ScInSi2O7 in Imma, under biaxial strain of -3% in the (001) plane, other dimensions fixed
functional: r²SCAN
remark: doubtful
direction-averaged hole mass mh (harmonic mean): 1.110 m0

Au2SnS2Se in Cmc21
functional: GGA-PBEsol
direction-averaged hole mass mh (harmonic mean): 0.996 m0
arithmetic mean of the Voigt and Reuss shear moduli: 6.86 GPa
Young's modulus (Voigt–Reuss–Hill average): 17.91 GPa
Poisson's ratio from the Hill-averaged bulk and shear moduli: 0.306
longitudinal sound velocity vl (polycrystalline): 1.862 km/s

CsHgTlCl6 in P312
functional: GGA-PBEsol
remark: doubtful
direction-averaged hole mass mh (harmonic mean): 4.257 m0

Sr2MgH6 in P-3m1
functional: LDA
remark: doubtful
direction-averaged hole mass mh (harmonic mean): 0.462 m0

MgCd4Zn3S8 in P3m1, -0.8% [0001] uniaxial strain
functional: GGA-PBEsol
direction-averaged hole mass mh (harmonic mean): 0.463 m0
strain-induced change in total energy: 0.431 meV per atom
uniaxial normal stress (compression negative): -0.679 GPa

Hg3Zn2S5 in Cm
functional: EV93
direction-averaged hole mass mh (harmonic mean): 0.302 m0

C10O10Mn2 in C2/c
functional: r²SCAN+rVV10
remark: doubtful
direction-averaged hole mass mh (harmonic mean): 8.738 m0

CuCd2GaS4 in Pmn21
functional: mBJ
direction-averaged hole mass mh (harmonic mean): 1.326 m0